formula; space group; system; theory; calculated Eg (DD-RSH-CAM) [eV]
Mg2CdTe3; Pnnm; -; DD-RSH-CAM; 3.26
calcite-type magnesium carbonate; -; -; DD-RSH-CAM; 10.13
rhombohedral Sr₆PbZrB₆O₁₈; R3̄; -; DD-RSH-CAM; 6.64
LiMgCd4Zn5InS12; P2/m; against: water; DD-RSH-CAM; 3.37
cubic Na₃TeF; Pm3̄m; -; DD-RSH-CAM; 4.32
monoclinic Zn₉O₉HF; P2₁; -; DD-RSH-CAM; 4.19
cubic InBH₄; F4̄3m; -; DD-RSH-CAM; 4.53
orthorhombic PbF₃; Pmn2₁; -; DD-RSH-CAM; 4.81